a Pb/InAs(100) Schottky junction was studied in r²SCAN with HSE06 band edges (remark: this method failed a lab check: a barrier's change between two contacts on one III–V crystal; this method failed a lab check: a barrier's change between two nitrides or other such compounds on Si or Ge), where its n-SBH equals -0.17 eV and its p-SBH equals 0.42 eV.